Q: What does N12-SX give for TiSnO4 (I41md)?
A: The V/N is 11.2 Å³/atom.